First-principles data

Crystal & Symmetry & System & Method & Remark & Result \\
\hline
H-covered diamond(001)-2×1 & - & neutral As atom on C's site, 1.01 nm² cell & r2SCAN+rVV10 & a carrier lies partly on the slab's underside; its electronic state is in doubt & Bader charge of the As atom (in the third atomic layer (between the dimer rows)) 1.62 e; Bader charge of the As atom (in the third atomic layer (under a dimer row)) 1.70 e; Bader charge of the As atom (in the fourth atomic layer (between the dimer rows)) 1.65 e; Bader charge of the As atom (in the fourth atomic layer (under a dimer row)) 1.75 e; Bader charge of the As atom (in the sixth atomic layer) 1.71 e; Bader charge of the As atom (in the ninth atomic layer) 1.72 e \\
tetragonal ordered Mg₀.₅Zn₀.₅Se & P-4m2, tetragonal & substitutional As impurity at the Se site (AsSe), atomically ordered alloy & r2SCAN+rVV10 & - & Bader charge of the As atom (defect charge +4) 0.27 e; Bader charge of the As atom (defect charge +2) -0.47 e; Bader charge of the As atom (defect charge 0) -1.09 e; Bader charge of the As atom (defect charge -1) -1.49 e \\